DFT results

rhombohedral Ga1 Ir1 Sr1 Zn1 (R3m, rhombohedral); r²SCAN; bare conduction-electron plasma energy E_p 4.84 eV; lowest principal unscreened plasma frequency 2.35 eV; lowest volume plasmon energy E_p 12.29 eV; plasmonic FOM (−Re ε/Im ε) at 633 nm 0.76; solar absorptance at zero transmittance 42 %; T_vis of a 10 nm film 39 %
Sr2Pt4AgGa3 (P-4m2); r²SCAN; bare conduction-electron plasma energy E_p 3.84 eV; lowest principal unscreened plasma frequency 3.65 eV; lowest volume plasmon energy E_p 12.50 eV; plasmonic FOM (−Re ε/Im ε) at 633 nm 0.48; solar absorptance at zero transmittance 37 %; T_vis of a 10 nm film 33 %
tetragonal Ga8 Ir1 La2 (P4/mmm, tetragonal); r²SCAN; bare conduction-electron plasma energy E_p 4.75 eV; lowest principal unscreened plasma frequency 2.87 eV; lowest volume plasmon energy E_p 13.69 eV; plasmonic FOM (−Re ε/Im ε) at 633 nm 0.25; solar absorptance at zero transmittance 34 %; T_vis of a 10 nm film 19 %
rhombohedral Cu2 Rh2 Zn3 (R-3m, rhombohedral); r²SCAN; bare conduction-electron plasma energy E_p 5.27 eV; lowest principal unscreened plasma frequency 4.36 eV; lowest volume plasmon energy E_p 13.53 eV; plasmonic FOM (−Re ε/Im ε) at 633 nm 0.27; solar absorptance at zero transmittance 36 %; T_vis of a 10 nm film 28 %
cubic Mg1 O12 Sr4 Ti3 (Im-3m, cubic); r²SCAN; bare conduction-electron plasma energy E_p 2.04 eV; lowest volume plasmon energy E_p 1.22 eV; width of the transparent window on the high-energy side of the plasmon 2.30 eV; solar absorptance at zero transmittance 77 %; T_vis of a 10 nm film 96 %; average imaginary part of the interband relative permittivity (800–2500 nm) 1.3
ZnF3 (R-3c); r²SCAN; bare conduction-electron plasma energy E_p 1.63 eV; lowest principal unscreened plasma frequency 1.55 eV; lowest volume plasmon energy E_p 3.49 eV; width of the transparent window on the high-energy side of the plasmon 7.43 eV; plasmonic FOM (−Re ε/Im ε) at 633 nm 0.59; solar absorptance at zero transmittance 51 %
rhombohedral Pd1 Pt2 Rh1 (R-3m, rhombohedral); r²SCAN; bare conduction-electron plasma energy E_p 7.21 eV; lowest principal unscreened plasma frequency 6.23 eV; plasmonic FOM (−Re ε/Im ε) at 633 nm 0.96; solar absorptance at zero transmittance 21 %; T_vis of a 10 nm film 16 %; width of the energy range where the principal components of Re ε differ in sign 0.00 eV
Ta2BC (Cmcm); r²SCAN; bare conduction-electron plasma energy E_p 5.16 eV; lowest principal unscreened plasma frequency 4.99 eV; lowest volume plasmon energy E_p 23.34 eV; solar absorptance at zero transmittance 45 %; T_vis of a 10 nm film 27 %; width of the energy range where the principal components of Re ε differ in sign 0.00 eV
rhombohedral Al8 Sr1 Y3 (R3m, rhombohedral); r²SCAN; bare conduction-electron plasma energy E_p 3.36 eV; lowest principal unscreened plasma frequency 3.18 eV; lowest volume plasmon energy E_p 13.90 eV; solar absorptance at zero transmittance 41 %; T_vis of a 10 nm film 16 %; width of the energy range where the principal components of Re ε differ in sign 0.00 eV
tetragonal Al1 Au1 V2 (P4/mmm, tetragonal); r²SCAN; bare conduction-electron plasma energy E_p 3.89 eV; lowest principal unscreened plasma frequency 3.09 eV; lowest volume plasmon energy E_p 14.78 eV; solar absorptance at zero transmittance 48 %; T_vis of a 10 nm film 19 %; width of the energy range where the principal components of Re ε differ in sign 0.00 eV
hexagonal Ag1 In2 Mg6 (P-62m, hexagonal); r²SCAN; bare conduction-electron plasma energy E_p 5.43 eV; lowest principal unscreened plasma frequency 4.84 eV; lowest volume plasmon energy E_p 10.82 eV; plasmonic FOM (−Re ε/Im ε) at 633 nm 1.1; solar absorptance at zero transmittance 21 %; T_vis of a 10 nm film 16 %
orthorhombic Ge3 Ni1 Tm1 (Cmmm, orthorhombic); r²SCAN; bare conduction-electron plasma energy E_p 4.28 eV; lowest principal unscreened plasma frequency 2.56 eV; lowest volume plasmon energy E_p 16.79 eV; solar absorptance at zero transmittance 44 %; T_vis of a 10 nm film 21 %; width of the energy range where the principal components of Re ε differ in sign 0.00 eV